First-principles data

r2SCAN gives a Zn atom (bonded to 4 O; 3.84 Å from the defect) at an O vacancy (charge +2; the missing O was bonded to 2 In and 1 Zn; nearest metals Zn at 2.0 Å, In at 2.5 Å, In at 2.6 Å, Zn at 2.8 Å and Zn at 3.0 Å) in InGaZnO4 quenched into the amorphous state at 270 K ps⁻¹ (remark: not checked against measurements; a learned potential made the glass; includes a lasting rearrangement of the glass; without the cell's charged background, about 0.2 eV higher per unit of positive charge; with the core hole its sign may differ) an initial-state Zn 1s core-level shift (CLS) from the mean Zn binding energy in the defect-free film of 0.20 eV and a defect-induced initial-state shift in the Zn 1s binding energy of the same atom of 0.13 eV. HSE06+rVV10 on r²SCAN+rVV10 geometries gives isolated Mn atom on defective free-standing ML 1T-PtS2 (one V_S, upper S sublayer) (remark: not checked against measurements; from below, a trap on the path costs more to leave) a through-sheet diffusion barrier from above, starting at the landing site of 2.09 eV and an energy barrier for penetration through the sheet from below, measured from the landing site of 1.74 eV.